crystal & symmetry & case & functional & remark & result \\
\hline
MnIr3 & P4/mmm & - & r²SCAN & not the ground state & average DOS within approximately ±0.4 eV of the Fermi level 0.932 states/eV per atom; maximum phonon frequency at Γ (simulation cell) 245.2 cm⁻¹; largest atomic spin magnetic moment 3.465 μ_B \\
ZrMn$_{3}$CoCu & R3m & - & AM05 & - & average DOS within approximately ±0.4 eV of the Fermi level 1.282 states/eV per atom; spin polarization P close to the Fermi level 3.05 %; largest atomic spin magnetic moment 0.455 μ_B \\
PtPd$_{2}$Cd & Cmmm & - & WC & - & average DOS within approximately ±0.4 eV of the Fermi level 0.848 states/eV per atom \\
FePtNi$_{10}$ & C2/m & -1.6% uniaxial strain along [010] & HSE & - & average DOS within approximately ±0.4 eV of the Fermi level 0.214 states/eV per atom; spin polarization P close to the Fermi level -2.45 %; largest atomic spin magnetic moment 3.474 μ_B; elastic strain energy 1.139 meV/atom; σ (uniaxial, tension positive) -2.150 GPa \\
HfZr$_{3}$Pt$_{8}$ & Immm & - & r²SCAN & - & average DOS within approximately ±0.4 eV of the Fermi level 0.553 states/eV per atom \\
Hf2TiPt9 & P-3m1 & - & DFT-LDA & - & average DOS within approximately ±0.4 eV of the Fermi level 0.489 states/eV per atom \\
SrNiAuZn$_{2}$ & Cmcm & - & BEEF-vdW & - & average DOS within approximately ±0.4 eV of the Fermi level 0.518 states/eV per atom; polycrystalline shear modulus in the Voigt-Reuss-Hill approximation 17.86 GPa; modulus of elasticity (Hill average) 48.60 GPa; maximum phonon frequency at Γ (simulation cell) 204.2 cm⁻¹; isotropic Poisson ratio (VRH) 0.360; polycrystalline P-wave velocity 3.279 km/s \\
Nb$_{2}$InC & R3m & - & r²SCAN & - & average DOS within approximately ±0.4 eV of the Fermi level 0.381 states/eV per atom \\
Sc$_{3}$In$_{2}$Al & P4/mmm & - & r²SCAN & - & average DOS within approximately ±0.4 eV of the Fermi level 0.774 states/eV per atom \\
Au8SeF6 & R-3 & on the lattice of Au8SF6 & DFT-LDA & - & average DOS within approximately ±0.4 eV of the Fermi level 0.210 states/eV per atom \\
HfTa$_{2}$W$_{3}$C$_{6}$ & P4/mmm & - & GGA-PBEsol & - & average DOS within approximately ±0.4 eV of the Fermi level 0.382 states/eV per atom; polycrystalline shear modulus in the Voigt-Reuss-Hill approximation 214.6 GPa; modulus of elasticity (Hill average) 534.4 GPa; stiffness matrix element C11 610.1 GPa; stiffness matrix element C12 315.9 GPa; stiffness matrix element C13 124.3 GPa \\
AuPSe$_{2}$ & P1 & - & HSE06+D3(BJ) & - & average DOS within approximately ±0.4 eV of the Fermi level 0.088 states/eV per atom \\